Simulation summary

Formula, Symmetry, Theory, Result
TlSbO2, No. 15, r²SCAN+rVV10, electron mass within layers 0.33 m_e; electron density of states mass 0.38 m_e; effective density of conduction states at 300 K 6e+18 per cm³; distance to the next conduction band 0.34 eV; hole mass 1.1 m_e; hole mass within layers 1.3 m_e
InSbI4, No. 12, r²SCAN+rVV10, electron mass within layers 0.36 m_e; electron density of states mass 1.1 m_e; effective density of conduction states at 300 K 2.8e+19 per cm³; distance to the next conduction band 0.35 eV; hole mass 0.88 m_e; hole mass within layers 0.75 m_e
Hg2I3Cl, No. 25, r²SCAN+rVV10, electron mass within layers 0.22 m_e; electron density of states mass 0.22 m_e; effective density of conduction states at 300 K 2.7e+18 per cm³; distance to the next conduction band 1.28 eV; hole mass 0.90 m_e; hole mass within layers 0.69 m_e
TaPdF6, No. 12, r²SCAN+rVV10, electron mass within layers 33 m_e; electron density of states mass 28 m_e; effective density of conduction states at 300 K 3.7e+21 per cm³; distance to the next conduction band of its spin 0.90 eV; hole density of states mass 30 m_e; effective density of valence states at 300 K 4.1e+21 per cm³
SrB2O(OH)6·2H2O, No. 2, r²SCAN+rVV10, electron mass within layers 0.55 m_e; electron density of states mass 0.55 m_e; effective density of conduction states at 300 K 1e+19 per cm³; distance to the next conduction band 2.07 eV; hole mass 18 m_e; hole mass within layers 15 m_e
DyPSeS3, No. 2, r²SCAN+rVV10, electron mass within layers 0.73 m_e; electron density of states mass 1.7 m_e; effective density of conduction states at 300 K 5.6e+19 per cm³; distance to the next conduction band 0.41 eV; hole mass 1.4 m_e; hole mass within layers 1.4 m_e
NaSbF4, P21/c, r²SCAN+rVV10, electron mass within layers 0.99 m_e; electron density of states mass 2.2 m_e; effective density of conduction states at 300 K 8.2e+19 per cm³; distance to the next conduction band 0.31 eV; hole mass 2.9 m_e; hole mass within layers 3.5 m_e
C4H14Br4N2Pb, No. 2, r²SCAN+rVV10, electron mass within layers 0.34 m_e; electron density of states mass 1.4 m_e; effective density of conduction states at 300 K 4e+19 per cm³; distance to the next conduction band 0.15 eV; hole mass 0.59 m_e; hole mass within layers 0.48 m_e
AsTe, No. 5, r²SCAN+rVV10, electron mass within layers 0.41 m_e; electron density of states mass 0.84 m_e; effective density of conduction states at 300 K 1.9e+19 per cm³; distance to the next conduction band 0.61 eV; hole mass 0.59 m_e; hole mass within layers 1.3 m_e
LiPdI4O12, No. 2, r²SCAN+rVV10, electron mass within layers 3.4 m_e; electron density of states mass 4.0 m_e; effective density of conduction states at 300 K 2e+20 per cm³; distance to the next conduction band of its spin 0.10 eV; hole mass 34 m_e; hole mass within layers 26 m_e
PtGeO4, C2/m, r²SCAN+rVV10, electron mass within layers 0.53 m_e; electron density of states mass 0.87 m_e; effective density of conduction states at 300 K 2e+19 per cm³; distance to the next conduction band 1.15 eV; hole mass 2.1 m_e; hole mass within layers 1.9 m_e
PuO2(NO3), Imm2, r²SCAN+rVV10, electron mass within layers 3.7 m_e; electron density of states mass 4.1 m_e; effective density of conduction states at 300 K 2.1e+20 per cm³; distance to the next conduction band of its spin 0.07 eV; distance to the next valence band of its spin 0.01 eV
Mn(H2PO4)2·2H2O, No. 14, r²SCAN+U+rVV10, electron mass within layers 0.50 m_e; electron density of states mass 0.50 m_e; effective density of conduction states at 300 K 8.8e+18 per cm³; distance to the next conduction band of its spin 0.88 eV; hole mass 25 m_e; hole mass within layers 37 m_e
C6H8CuN10O2, No. 14, r²SCAN+rVV10, electron mass within layers 12 m_e; electron density of states mass 6.0 m_e; effective density of conduction states at 300 K 3.7e+20 per cm³; distance to the next conduction band of its spin 0.00 eV; distance to the conduction bottom of the other spin 2.05 eV; hole mass 5.9 m_e
SnCaI4, No. 12, r²SCAN+rVV10, electron mass within layers 0.35 m_e; electron density of states mass 0.57 m_e; effective density of conduction states at 300 K 1.1e+19 per cm³; distance to the next conduction band 0.59 eV; hole mass 0.76 m_e; hole mass within layers 0.70 m_e
TlPH2Se2, C2/m, r²SCAN+rVV10, electron mass within layers 0.42 m_e; electron density of states mass 0.65 m_e; effective density of conduction states at 300 K 1.3e+19 per cm³; distance to the next conduction band 0.55 eV; hole mass 1.2 m_e; hole mass within layers 1.1 m_e
C7H4N3OTl, P-1, r²SCAN+rVV10, electron mass within layers 3.0 m_e; electron density of states mass 2.7 m_e; effective density of conduction states at 300 K 1.1e+20 per cm³; distance to the next conduction band 0.16 eV; hole mass 9.2 m_e; hole mass within layers 6.2 m_e
MnSrNa2Br8, No. 10, r²SCAN+U+rVV10, electron mass within layers 9.4 m_e; electron density of states mass 4.8 m_e; effective density of conduction states at 300 K 2.6e+20 per cm³; distance to the next conduction band of its spin 0.24 eV; distance to the conduction bottom of the other spin 2.49 eV; hole mass 1.0 m_e
PbMo2O11Se2, No. 2, r²SCAN+rVV10, electron mass within layers 4.0 m_e; electron density of states mass 6.7 m_e; effective density of conduction states at 300 K 4.3e+20 per cm³; distance to the next conduction band 0.09 eV; hole mass 3.1 m_e; hole mass within layers 2.7 m_e
Si2O3(OH)2, C2, r²SCAN+rVV10, electron mass within layers 0.54 m_e; electron density of states mass 0.53 m_e; effective density of conduction states at 300 K 9.8e+18 per cm³; distance to the next conduction band 2.62 eV; hole mass 8.8 m_e; hole mass within layers 6.2 m_e
SnYbI4, No. 10, r²SCAN+rVV10, electron mass within layers 0.41 m_e; electron density of states mass 1.3 m_e; effective density of conduction states at 300 K 3.9e+19 per cm³; distance to the next conduction band 0.35 eV; hole mass within layers 36 m_e; hole density of states mass 35 m_e
C3H10N9NaO5, Pc, r²SCAN+rVV10, electron mass within layers 13 m_e; electron density of states mass 12 m_e; effective density of conduction states at 300 K 9.9e+20 per cm³; distance to the next conduction band 0.00 eV; hole mass 8.5 m_e; hole mass within layers 7.1 m_e
AgBiBr4, P2/m, r²SCAN+rVV10, electron mass within layers 0.45 m_e; electron density of states mass 0.69 m_e; effective density of conduction states at 300 K 1.5e+19 per cm³; distance to the next conduction band 1.04 eV; hole mass 2.0 m_e; hole mass within layers 1.9 m_e
V2Cl3F, No. 12, r²SCAN+U+rVV10, electron mass within layers 4.7 m_e; electron density of states mass 11 m_e; effective density of conduction states at 300 K 9.2e+20 per cm³; distance to the next conduction band of its spin 0.04 eV; hole mass 9.8 m_e; hole mass within layers 6.6 m_e